Simulation summary

CuGeSiP3, (010) film, about 8 Å thick (on the ordered crystal's own axes) by PBEsol -> a-axis length 5.291 angstrom, unit-cell edge length b 12.33 angstrom, average nearest-neighbor distance ⟨dNN⟩ 2.245 angstrom, thickness between the outermost atoms 6.537 angstrom
MnRh2Al (Fm-3m), Ni_{Mn}, 1/8 substitution by PBEsol -> substitution energy 0.54 eV
ytterbium orthoarsenate (YbAsO4) (I4_1/amd) by MACE-MPA-0 (machine-learned potential) -> E_f -2.00 eV per atom
Pb2CdSnTe4 (P4mm), Bi substituting for Te (next to 1 Cd, 1 Pb and 4 Sn), 1 in 16 by r2SCAN+SOC -> D(E) averaged from about 0.4 eV below to about 0.4 eV above EF 0.206 states/eV per atom
SiGe (P6_3mc), Mn_{Si} (site 1 of 3), 1/18 substitution by TASK (remark: doubtful: the moment doesn't fit the electron count, so bands are partly filled on this k-mesh) -> net spin magnetic moment per cell 3.447 μB, largest single-site spin moment (m_max) 3.893 μB
KAuCdS2 (P2/c), (010) surface, 5.3 Å thin film by PBEsol -> electron affinity (EA) 2.78 eV
Rb5Au3O2 (Pbam), (100) surface, 7.3 Å thin film by PBEsol -> surface energy σ 0.26 J/m²
WSi5C6 (P2), P_{C} (next to 3 Si and 1 W), 1/12 substitution by r2SCAN -> a-axis length 4.477 angstrom, unit-cell edge length b 4.489 angstrom, length of lattice vector c 7.168 angstrom, average distance from the dopant site to its 4 nearest neighbors 2.232 angstrom, volume change per atom 4.381 %
HfTi2In (P4/mmm) by vdW-DF-cx -> D(E) averaged from about 0.4 eV below to about 0.4 eV above EF 1.196 states/eV per atom
Mg3RhCu2 (P4/mmm), (110) surface, 11.1 Å film by HSE06 (remark: doubtful: it includes the strain energy of another functional's geometry) -> surface energy σ 1.27 J/m²
Mg3Pb3Cu4In4 (C2/m) by PET-OMat-S (machine-learned potential) -> highest Γ-point phonon frequency of the simulation cell 224.3 1/cm, formation energy referenced to the Cmmm phases of Mg3Cu2In2 and Pb3Cu2In2 5.490 meV per atom
Fe13Co3 (P4/mmm) by PBEsol -> bulk modulus 206 GPa